{"compound": "CoZr6Cl15", "space_group": "Im-3m", "system": "at 600 K", "method": "r²SCAN", "lattice thermal conductivity [W/(m·K)]": 0.84, "phonon thermal conductivity of the isotopically pure crystal [W/(m·K)]": 0.85, "lattice thermal conductivity at a grain size of 100 nm [W/(m·K)]": 0.69, "thermal diffusivity due to phonons [mm²/s]": 0.51, "C_v-weighted anharmonic phonon linewidth as % of frequency": 6.0}
{"compound": "CoNi5Pt2", "space_group": "I4/mmm", "method": "r²SCAN", "V_zz(Pt) [×10²¹ V/m²]": 7.32, "η of the EFG at Pt": 0.00}